Simulation summary

linear response in r2SCAN predicts that Nb$_{2}$Te in P4/nmm, No. 129 has an electron-phonon coupling λ in r2SCAN of 1.07.